First-principles data

sX-LDA gives ScGaCO (R3̄m, no. 166) a computed band gap of 1.09 eV.
TASK gives CuHg2ScSe4 (I-4) a m_e* of 0.39 m₀.
PBEsol gives BaSeWO₆ (P3, no. 143) a bulk modulus of 51 GPa.
LC-ωPBE gives InGaZnO₄ (IGZO) (R3m, no. 160) (uniaxial strain ∥ [112̄0]: -4.5%) a mean atomic volume of 11.3 Å3/atom.
LDA predicts that CrCo₂ (P6₃/mmc, no. 194) has an average DOS within approximately ±0.2 eV of the Fermi level of 1.057 states/eV per atom, a Voigt–Reuss–Hill shear modulus of 147.5 GPa, a VRH Young's modulus of 380.8 GPa, an elastic stiffness c11 of 515.9 GPa, an elastic stiffness c12 of 230.1 GPa and an elastic stiffness c13 of 159.8 GPa.
vdW-DF2 predicts that ZnSiSb2 (Pna21) has a formation energy per atom of 0.02 eV/atom.
HSE12 predicts that Ta₂MnRu (Fm3̄m, no. 225) has an average DOS within approximately ±0.2 eV of the Fermi level of 0.305 states/eV per atom, an avg. Fermi velocity v_F of 6.061 10⁵ m/s, a Voigt–Reuss–Hill shear modulus of 145.4 GPa, a VRH Young's modulus of 370.2 GPa, an elastic stiffness c11 of 493.0 GPa and an elastic stiffness c12 of 161.7 GPa.
PET-OMAD-S (machine-learned potential) gives AuIn2SbTe2 (I-4m2) a lowest q = 0 optical phonon frequency ν_opt (minus sign if imaginary) of 17.64 cm^-1.
PBEsol+D3(BJ) gives ZnSiPSb (Cc, no. 9) ((001) plane strained biaxially by +1.5%) a computed band gap of 0.60 eV.
rMS-RPBEl predicts that IrAsO₄ (I4₁md, no. 109) has a mean atomic volume of 10.7 Å3/atom.
r²SCAN gives CsK₃AuCl₃ (Pm3̄m, no. 221) ((111) plane strained biaxially by +1.5%) a mean atomic volume of 36.8 Å3/atom.
PBEsol predicts that Zr₃TiBi₂Sb₂ (P3m1, no. 156) has a formation energy per atom of -0.50 eV/atom.
BLYP predicts that NbNiCuIn (F-43m) has a formation energy per atom of 0.06 eV/atom.
PET-MAD-S 1.6 (machine-learned potential) gives KTlPb2Cl6 (R3) (remark: without LO-TO splitting) an ω_max(Γ) of 244 cm^-1.
HSE06 predicts that delafossite silver aluminate (R3̄m, no. 166) ((0001) plane strained biaxially by +0.5%) has a computed direct band gap of 4.204 eV.
PBEsol predicts that ordered Mo₀.₇₅W₀.₂₅O₃ (Pm, no. 6) has a maximum phonon frequency at Γ (simulation cell) of 1011 cm^-1.
PBEsol+SOC predicts that LaNi₂P₂ (I4/mmm, no. 139) has an average DOS within approximately ±0.4 eV of the Fermi level of 0.433 states/eV per atom.
r²SCAN predicts that Ca₂Ge₂TeSe₃ (Pm, no. 6) has a formation energy per atom of -1.08 eV/atom.
HSE06 predicts that Ta₂Nb₅ (R3̄m, no. 166) has an average DOS within approximately ±0.2 eV of the Fermi level of 1.144 states/eV per atom.
PBEsol predicts that Ti2VW (Fm-3m) (remark: without LO-TO splitting) has an ω_max(Γ) of 252 cm^-1.
LDA gives RbAu (rubidium auride) (Fm3̄m, no. 225) a computed direct band gap of 1.745 eV.
r²SCAN gives Cs2LiInF6 (P-3m1) (+0.75% shear strain between [11-20] and [0001]) a computed band gap of 6.54 eV.
PBEsol predicts that Zr₂As (I4/mmm, no. 139) (pressure: 16 GPa) (remark: without LO-TO splitting) has an ω_max(Γ) of 305 cm^-1.
MACE-MPA-0 (machine-learned potential) gives Mn₂Fe₂PdCo (P2/m, no. 10) a lowest q = 0 optical phonon frequency ν_opt (minus sign if imaginary) of 82.72 cm^-1.
PBEsol predicts that ScAlN2 (P2/m) has a mean atomic volume of 9.8 Å3/atom.
r²SCAN predicts that SrIrZn (P-6m2) has a D_calc of 8.354 g/cm³, an average nearest-neighbor distance of 2.735 Å, a unit cell dimension a of 4.258 Å, a unit-cell parameter c of 4.370 Å and an average distance from the Ir site to its 3 nearest neighbors of 2.458 Å.
PBEsol gives CsAg₂F₃ (Immm, no. 71) (remark: without LO-TO splitting) an ω_max(Γ) of 304 cm^-1.
r²SCAN predicts that Ti₂Ni (I4/mcm, no. 140) (remark: without LO-TO splitting) has an ω_max(Γ) of 288 cm^-1.
r2SCAN+SOC gives ZrCu₃S₄ (I4̄2m, no. 121) an average DOS within approximately ±0.2 eV of the Fermi level of 1.087 states/eV per atom.
HSEsol predicts that Fe₂Co₃Sn (P3̄m1, no. 164) has an elastic stiffness c13 of 106.5 GPa, an elastic stiffness c33 of 337.3 GPa, an elastic stiffness c44 of 96.96 GPa, a maximum local spin moment of 3.340 μB, an isotropic Poisson ratio (VRH) of 0.265 and a v_L (polycrystal) of 6.018 km s⁻¹.
rVV10 predicts that Mg₃BN₃ (magnesium boron nitride) (P6₃/mmc, no. 194) ((0001) plane strained biaxially by -1.5%) has a lowest q = 0 optical phonon frequency ν_opt (minus sign if imaginary) of 52.32 cm^-1.
r²SCAN predicts that Ca₂PdAgP₂ (P6̄m2, no. 187) has an intrinsic resistivity at 300 K of 16.9 μΩ·cm.